{"compound": "Cu2CdGeSe2S2", "space_group": "C2", "method": "r²SCAN + SOC", "valence-band spin splitting [meV]": 4, "k-linear spin-splitting coefficient of the valence band [eV Å]": 0.24, "conduction-band spin splitting [meV]": 2, "coefficient α of the linear-in-k spin splitting in the conduction band [eV Å]": 0.25}
{"compound": "C6H6ClN3", "space_group": "P21/c", "method": "r²SCAN + SOC", "valence-band spin splitting [meV]": 0.00, "k-linear spin-splitting coefficient of the valence band [eV Å]": 0.00, "conduction-band spin splitting [meV]": 0.00, "coefficient α of the linear-in-k spin splitting in the conduction band [eV Å]": 0.00}
{"compound": "HfMo2O8", "space_group": "P-3m1", "method": "r²SCAN + SOC", "valence-band spin splitting [meV]": 0.00, "k-linear spin-splitting coefficient of the valence band [eV Å]": 0.00, "conduction-band spin splitting [meV]": 0.00, "coefficient α of the linear-in-k spin splitting in the conduction band [eV Å]": 0.00}
{"compound": "Cs3TlTh2Te6", "space_group": "C2/m", "method": "r²SCAN + SOC", "valence-band spin splitting [meV]": 0.00, "k-linear spin-splitting coefficient of the valence band [eV Å]": 0.00, "conduction-band spin splitting [meV]": 0.00, "coefficient α of the linear-in-k spin splitting in the conduction band [eV Å]": 0.00}
{"compound": "C15H8BrNS2", "space_group": "P-1", "method": "r²SCAN + SOC", "valence-band spin splitting [meV]": 0.00, "k-linear spin-splitting coefficient of the valence band [eV Å]": 0.00, "conduction-band spin splitting [meV]": 0.00, "coefficient α of the linear-in-k spin splitting in the conduction band [eV Å]": 0.00}
{"compound": "K4(O2)F6", "space_group": "P-1", "method": "r²SCAN + SOC", "valence-band spin splitting [meV]": 0.00, "k-linear spin-splitting coefficient of the valence band [eV Å]": 0.00, "conduction-band spin splitting [meV]": 0.00, "coefficient α of the linear-in-k spin splitting in the conduction band [eV Å]": 0.00}
{"compound": "LiAc4CuO8", "space_group": "Cmmm", "method": "r²SCAN + SOC", "valence-band spin splitting [meV]": 0.00, "k-linear spin-splitting coefficient of the valence band [eV Å]": 0.00, "conduction-band spin splitting [meV]": 0.00, "coefficient α of the linear-in-k spin splitting in the conduction band [eV Å]": 0.00}
{"compound": "LiTlGa2Cl8", "space_group": "R-3", "method": "r²SCAN + SOC", "valence-band spin splitting [meV]": 0.00, "k-linear spin-splitting coefficient of the valence band [eV Å]": 0.00, "conduction-band spin splitting [meV]": 0.00, "coefficient α of the linear-in-k spin splitting in the conduction band [eV Å]": 0.00}